DFT results

## Ti impurity at the hcp-Ru Σ13(31-40)[0001] STGB, one solute atom per 0.83 nm²
RPBE results
remark: the same calculation in r2SCAN missed its lab check
ΔE_seg for the most stable segregation site, bulk Ru substitutional reference (negative = attractive): -0.79 eV

## Mn at the coincidence interface of Ru(0001) with Si-terminated 3C-SiC(111), one solute atom per 0.76 nm², matched at 4:3 surface cells, rotated by 30°, SiC strained by 1.4% and 1.4%
r2SCAN meta-GGA results
remark: not checked against measurements; an idealized interface, with no sites tried inside the SiC
ΔE_seg for the most stable segregation site, bulk Ru substitutional reference (negative = attractive): -0.54 eV

## S at the Ru/TiN coincidence phase boundary, (0001) plane of Ru against the Ti-terminated (111) plane of TiN, one solute atom per 1.01 nm², matched at 16:13 surface cells, rotated by 13.9°, TiN strained by 0.3% and 0.3%
r2SCAN meta-GGA results
remark: not checked against measurements; an idealized interface, with no sites tried inside the TiN
ΔE_seg for the most stable segregation site, bulk Ru substitutional reference (negative = attractive): -1.88 eV

## Ta at the coincidence interface of Ru(0001) with Al-terminated α-Al2O3(0001), one solute atom per 0.76 nm², matched at 3:1 surface cells, rotated by 30°, Al2O3 strained by -1.6% and -1.6%
GGA-PBEsol results
remark: not checked against measurements; an idealized interface, with no sites tried inside the Al2O3; the cell's two interfaces act on each other across the thin layer; a lower structure may exist; a lower, rearranged form isn't counted
ΔE_seg for the most stable segregation site, bulk Ru substitutional reference (negative = attractive): -0.40 eV

## Al dopant at the coincident-lattice interphase boundary between Ru(0001) and body-centred cubic Ta(110), substituting for Ru 1.2 Å from the interface plane, one solute atom per 0.76 nm², matched at 6:5 surface cells, rotated by 19.5°, Ta strained by 0.2% and -1.8%
r2SCAN meta-GGA results
remark: not checked against measurements; an idealized interface, with no sites tried inside the Ta
segregation energy ΔE_seg from a bulk Ru substitutional site (negative if bound): -0.19 eV

## tungsten at the coincidence-lattice interface between Ru(0001) and the N-terminated (000-1) face of wurtzite-structure AlN, substituting on the most compressed Ru site, one solute atom per 0.76 nm², matched at 4:3 surface cells, rotated by 30°, AlN strained by 0.5% and 0.5%
r2SCAN meta-GGA results
remark: not checked against measurements; an idealized interface, with no sites tried inside the AlN
segregation energy ΔE_seg from a bulk Ru substitutional site (negative if bound): -0.22 eV

## Cu at the coincidence interface of Ru(0001) with Ti(0001), substituting on the most compressed Ru site, one solute atom per 1.01 nm², matched at 16:13 surface cells, rotated by 13.9°, Ti strained by 2.2% and 2.2%
r2SCAN meta-GGA results
remark: not checked against measurements; an idealized interface, with no sites tried inside the Ti
segregation energy ΔE_seg from a bulk Ru substitutional site (negative if bound): -0.29 eV

## Mo at the coincidence interface of Ru(0001) with O-terminated α-quartz SiO2(0001), substituting on the most compressed Ru site, one solute atom per 0.82 nm², matched at 13:4 surface cells, rotated by 13.9°, SiO2 strained by -0.9% and -0.9%
r2SCAN meta-GGA results
remark: not checked against measurements; an idealized interface, with no sites tried inside the SiO2
segregation energy ΔE_seg from a bulk Ru substitutional site (negative if bound): -0.79 eV